DFT results

PBEsol ΔSCF on r2SCAN+rVV10 geometries predicts that an N atom (in C9H17HfN2; bonded to 2 C and Hf) of reacted HfCp(NMe2)3 (split into C9H17HfN2 (on Mo and O) and C2H6N (on Mo)) on Mo(110)-(2×1)-O (θ = 1/2, 3-fold hollow sites) (surface coverage 0.89 nm⁻²) (remark: not checked against measurements; other products may be lower; the hole is probably overscreened in this small cell) has a core-level N 1s binding-energy shift (relative to N bonded to 2 C and Hf in gaseous HfCp(NMe2)3, a mean over 3 such atoms, after adding the adsorbate-free surface's work function) of 0.17 eV.
HSE06 ΔSCF on r2SCAN geometries gives a pair made of a vacant N site and a substitutional Cd impurity at the Ga site in wurtzite GaN (charge +2, atom: N with 3 Ga at 1.89 to 1.93 Å and 1 Cd at 2.14 Å, 2.1 Å from the defect) (remark: such values missed their lab check) a core-level N 1s binding-energy shift (relative to the perfect crystal) of 0.21 eV.
HSE06 ΔSCF on r2SCAN+rVV10 geometries predicts that an N atom (bonded to H and 2 C, and to Hf of the surface; donating an H bond to O) of intact adsorbed HNMe2 on fluorinated m-HfO₂(001) with 7.6 bridging F/nm² (surface coverage 0.95 nm⁻²) (remark: not checked against measurements; one of several forms of this termination; the surface is metastable, as it has a lower form) has a core-level N 1s binding-energy shift (relative to N bonded to H and 2 C in gaseous HNMe2) of 0.81 eV.
r2SCAN ΔSCF on HSE06 geometries predicts that an N atom (bonded to 2 H at 1.03 to 1.04 Å, 1 Si at 1.79 Å and 1 Ga at 1.99 Å; bonded to the added H; 1.2 Å into the amorphous Si3N4 from the interface at the metal face (0001) of Al0.25Ga0.75N) at interstitial H (charge +1; 1.8 Å into the amorphous Si3N4 from the interface at the metal face (0001) of Al0.25Ga0.75N) in a stack of Si₃N₄/Al₀.₂₅Ga₀.₇₅N structure with polar interfaces (remark: atoms' shifts narrowly missed their lab check; one small model of the interface; includes a wider rearrangement of the stack; a bond of the stack has broken; includes this model's interface dipole; not converged with the cell's size) has a core-level N 1s binding-energy shift (relative to the mean line inside the Al0.25Ga0.75N without the defect) of 1.74 eV.
HSE06 ΔSCF on r2SCAN+rVV10 geometries gives an N atom (in C2H6N; bonded to 2 C, and to Al of the surface) of reacted Ta(NMe2)5 (split into C8H24N4Ta (on Al and O) and C2H6N (on Al)) on bare, unpassivated (0001) surface of the α polymorph of Al₂O₃ (surface coverage 0.73 nm⁻²) (remark: not checked against measurements; other products may be lower) a core-level N 1s binding-energy shift (relative to N bonded to 2 C and Ta in gaseous Ta(NMe2)5, a mean over 5 such atoms) of -0.91 eV.
r2SCAN ΔSCF on r2SCAN+rVV10 geometries predicts that an N atom (in NH; bonded to H, and to O of the surface; accepting an H bond from O) of reacted atomic N (turned into NH (with H from the slab, on O)) on α-cristobalite SiO₂(101) surface with 4.9 single silanol groups per nm² (surface coverage 0.61 nm⁻²) (remark: not checked against measurements; other products may be lower; less sure, as electrons probably drifted into a level that the hole pulls down; about the mean of a spin-split line) has a core-level N 1s binding-energy shift (relative to N bonded to 3 H in gaseous NH3) of 1.26 eV and a final-state (screening) part of the N 1s shift (relative to N bonded to 3 H in gaseous NH3) of -1.88 eV.
HSE06 ΔSCF predicts that an N atom (bonded to 3 Si at 1.74 to 1.75 Å; 2.8 Å from the defect's centre; 1.4 Å into the amorphous Si4O5N2 from the interface) at a Si dangling bond (backed by three Si, a centre of the Pb family) with N in place of the Si (charge 0; 0.8 Å into the Si from the interface) in a stack of (001)Si/Si₄O₅N₂ structure (remark: atoms' shifts narrowly missed their lab check; one small model of the interface) has a core-level N 1s binding-energy shift (relative to the mean line inside the amorphous Si4O5N2 without the defect) of 0.02 eV.
r2SCAN ΔSCF on r2SCAN+rVV10 geometries predicts that an N atom (in C4H14N2OZr; bonded to 2 C and Zr; accepting an H bond from O) of the adsorbed product of the step O-Zr(NMe2)3* + H2O → O-Zr(NMe2)2(OH)* + HNMe2 (earlier: Zr(NMe2)4 binds at O-H and loses NMe2 as HNMe2) on amorphous Ta₂O₅ bearing 4.7 OH groups per square nanometer (surface coverage 0.79 nm⁻²) (remark: not checked against measurements; one small patch, and a learned potential made the glass; the surface is metastable, as it has a lower form; one NMe2 had taken a further hydrogen beforehand, which the equation doesn't show; the product may have lower forms) has a core-level N 1s binding-energy shift (relative to N bonded to 2 C and Zr in gaseous Zr(NMe2)4) of 0.10 eV, an initial-state part of the N 1s shift (relative to N bonded to 2 C and Zr in gaseous Zr(NMe2)4) of 1.04 eV and a final-state (screening) part of the N 1s shift (relative to N bonded to 2 C and Zr in gaseous Zr(NMe2)4) of -0.94 eV.
r2SCAN ΔSCF on r2SCAN+rVV10 geometries gives an N atom (in F2N; bonded to 2 F, and to Ge of the surface) of reacted NF3 (split into F2N (on Ge) and F (on Ge)) on Ge(100)-(2×1), with one OH and one H on each dimer, and every OH on the same side of the row (coverage 0.78 per nm²) (remark: not checked against measurements; other products may be lower; less sure, as electrons probably drifted into a level that the hole pulls down) a core-level N 1s binding-energy shift (relative to N bonded to 3 F in gaseous NF3) of -7.36 eV and a final-state (screening) part of the N 1s shift (relative to N bonded to 3 F in gaseous NF3) of -3.84 eV.
r2SCAN ΔSCF on HSE06 geometries predicts that an N atom (bonded to 3 Si at 1.67 to 1.79 Å; 3.3 Å from the defect's centre; 4.1 Å into the amorphous Si3N4 from the interface) at a Si dangling bond (backed by three N) with B in place of the Si (charge 0; 6.6 Å into the amorphous Si3N4 from the interface) in a stack of SiO2 on Si3N4 (remark: atoms' shifts narrowly missed their lab check; one small model of the interface) has a core-level N 1s binding-energy shift (relative to the same atom without the defect) of -0.03 eV.
PBEsol ΔSCF on r2SCAN+rVV10 geometries gives an N atom (in C3H10NOSn; bonded to 2 C and Sn, and to Zn of the surface) of the adsorbed product of the step O-SnMe(NMe2)2* + H2O → O-SnMe(NMe2)(OH)* + HNMe2 (earlier: SnMe(NMe2)3 binds at O-H and loses NMe2 as HNMe2) on hydroxylated (0001) surface of wurtzite ZnO with 5.6 bridging OH groups per nm² (surface coverage 0.92 nm⁻²) (remark: not checked against measurements; the slab has an unscreened polarization field; the product may have lower forms) a core-level N 1s binding-energy shift (relative to N bonded to 2 C and Sn in gaseous SnMe(NMe2)3) of -1.46 eV.
r2SCAN ΔSCF on HSE06 geometries gives an N atom (bonded to 3 Al at 1.81 to 1.82 Å; 0.0 Å from the defect's centre; 1.3 Å into the Al0.25Ga0.75N from the interface at the N face (000-1) of Al0.25Ga0.75N) at an N dangling bond (backed by three Al) (charge -1; 1.3 Å into the Al0.25Ga0.75N from the interface at the N face (000-1) of Al0.25Ga0.75N) in a stack of Al₂O₃/Al₀.₂₅Ga₀.₇₅N(0001) interface (remark: atoms' shifts narrowly missed their lab check; one small model of the interface; the glass has partly ordered) a core-level N 1s binding-energy shift (relative to the mean line inside the Al0.25Ga0.75N without the defect) of -2.08 eV.
HSE06 ΔSCF on r2SCAN+rVV10 geometries predicts that an N atom (in C8H24N4Ta; bonded to 2 C and Ta, and to Ga of the surface) of the adsorbed product of the step Ta(NMe2)5 → Ta(NMe2)4* + NMe2* on bare amorphous InGaZnO4 (coverage 0.86 per nm²) (remark: not checked against measurements; one small patch, and a learned potential made the glass; the product may have lower forms) has a core-level N 1s binding-energy shift (relative to N bonded to 2 C and Ta in gaseous Ta(NMe2)5, a mean over 5 such atoms) of 1.52 eV.
PBEsol ΔSCF on r2SCAN+rVV10 geometries gives an N atom (bonded to 2 C and Hf, and to Si of the surface; one of 3 alike) of intact adsorbed HfCp(NMe2)3 on CoSi₂(111) (bare, Si-Co-Si termination) (surface coverage 0.91 nm⁻²) (remark: not checked against measurements; partly dissociated, with a bond stretched by over 18%) a core-level N 1s binding-energy shift (relative to N bonded to 2 C and Hf in gaseous HfCp(NMe2)3, a mean over 3 such atoms, after adding the adsorbate-free surface's work function) of 1.23 eV.
RPBE ΔSCF on r2SCAN+rVV10 geometries gives an N atom (bonded to 2 C and Hf, and to Si of the surface; one of 2 alike) of intact adsorbed Hf(NMe2)4 on NiSi(010) (clean surface, Pnma indexing, b = shortest axis) (surface coverage 0.44 nm⁻²) (remark: not checked against measurements; the thin slab distorts; the surface is metastable, as it has a lower form; partly dissociated, with a bond stretched by over 18%) a core-level N 1s binding-energy shift (relative to N bonded to 2 C and Hf in gaseous Hf(NMe2)4, after adding the adsorbate-free surface's work function) of 0.69 eV.
r2SCAN ΔSCF on HSE06 geometries predicts that an N atom (bonded to 3 Ga at 1.87 to 1.94 Å and 1 Ge at 2.03 Å; bonded to the added Ge; 1.6 Å into the GaN from the interface at the Ga face (0001) of GaN) at a Ga dangling bond (backed by three N) with Ge in place of the Ga (charge 0; 0.4 Å into the GaN from the interface at the Ga face (0001) of GaN) in a stack of SiO₂/GaN structure with polar interfaces (remark: atoms' shifts narrowly missed their lab check; one small model of the interface) has a core-level N 1s binding-energy shift (relative to the same atom without the defect) of -0.05 eV.